First-principles data

* Ga8P5Sb3 [R3], neutral Sb-on-Ga antisite (next to 4 P), 32-atom cell, from the pure elements: PBEsol formation energy 0.74 eV
* Hf3Nb3TiC7 [Cm], neutral Nb-on-Hf antisite (site 3 of 3), 42-atom cell, from the pure elements: r2SCAN+SOC (remark: doubtful: it includes the strain energy of another functional's geometry) formation energy 0.87 eV
* CdCsN$_{3}$O$_{6}$ [R3], neutral N self-interstitial (N$_{i}$), 33-atom cell, μ$_{i}$ = μ$_{i}$(pure element): r2SCAN+rVV10 formation energy 2.42 eV
* In4Se3S [Pm], neutral S vacancy, 32-atom cell, from the pure elements: PET-OMat-S+D3(BJ) (machine-learned potential) formation energy 2.48 eV
* intermetallic Ti$_{4}$MoIr$_{3}$ [I4/mmm], neutral Ir vacancy defect (VIr) (site 1 of 2), 32-atom cell, μ$_{i}$ = μ$_{i}$(pure element): r2SCAN+SOC (remark: doubtful: it includes the strain energy of another functional's geometry) formation energy 3.89 eV
* SnGe$_{5}$ (tin germanide) [P3m1], neutral Ge vacancy defect (VGe) (site 2 of 10), 48-atom supercell, Sn-rich conditions: mBEEF (remark: doubtful: it includes the strain energy of another functional's geometry) formation energy 2.77 eV
* AgCrTiS$_{4}$ (silver chromium titanium sulfide) [P2], neutral Cr on the Ti site (CrTi) (site 1 of 2), 28-atom cell, μ$_{i}$ = μ$_{i}$(pure element): PET-OMat-S (machine-learned potential) formation energy 2.02 eV
* intermetallic Sc$_{2}$Pd$_{2}$Ag [P4/mbm], neutral Sc vacancy defect (VSc), 30-atom cell, μ$_{i}$ = μ$_{i}$(pure element): PBEsol (remark: doubtful) formation energy 2.57 eV